Simulation summary

formula	system	method	remark	result
hydroxylated wurtzite ZnO(0001) (5.6 bridging OH/nm²)	surface O atom (bonded to Zn, and to Sn of the adsorbate; 0.5 Å above the adsorbate-free surface's top heavy atom) beside the adsorbed product of the step O-H* + SnBr4 → O-SnBr3* + HBr, coverage 0.92 per nm²	r²SCAN ΔSCF on r²SCAN+rVV10 geometries	its lab check passed, but had no case like this; the slab has an unscreened polarization field; the slab's own field lowers the top's lines by roughly 0.2 eV against the substrate's; the product may have lower forms	E$_{B}$(O 1s) (adsorbate-free surface E$_{vac}$ = 0, calibrated to one experimental line) 532.60 eV; O 1s BE shift from the substrate signal -0.67 eV; ΔBE_initial(O 1s) vs. substrate peak -0.58 eV
clean Mo(110)	O atom (bonded to C and Ru, and to Mo of the surface; one of 3 alike) of intact adsorbed Ru(acac)3, coverage 0.65 per nm²	RPBE ΔSCF on r²SCAN+rVV10 geometries	its lab check passed, but had no case like this; partly dissociated, with a bond stretched by over 18%; at best metastable, as a reacted form is lower	BE(O 1s) relative to the Fermi edge with single-line experimental calibration 531.58 eV
($\bar{1}$11) face of monoclinic-phase HfO$_{2}$ hydroxylated to 2.3 terminal and 2.3 bridging OH nm⁻² with 2.3 coadsorbed H$_{2}$O nm⁻²	O atom (bonded to O and 2 Hf of the surface) of adsorbed atomic O, coverage 0.76 per nm²	PBEsol ΔSCF on r²SCAN+rVV10 geometries	its lab check passed, but had no case like this; less sure, as electrons probably drifted into a level that the hole pulls down	E$_{B}$(O 1s) (adsorbate-free surface E$_{vac}$ = 0, calibrated to one experimental line) 537.10 eV; O 1s BE shift from the substrate signal 2.21 eV
α-cristobalite SiO2(101) with 4.9 single silanols per nm²	O atom (in C4H12NO3Si; bonded to O and Si) of the adsorbed product of the step O-SiH2(NHtBu)* + O3 → O-SiH(NHtBu)(OOOH)* (earlier: SiH2(NHtBu)2 binds at O-H and loses NHtBu as tBuNH2), coverage 0.61 per nm²	PBEsol ΔSCF on r²SCAN+rVV10 geometries	its lab check passed, but had no case like this; the product may have lower forms; less sure, as electrons probably drifted into a level that the hole pulls down	E$_{B}$(O 1s) (adsorbate-free surface E$_{vac}$ = 0, calibrated to one experimental line) 538.77 eV; O 1s BE shift from the substrate signal 0.83 eV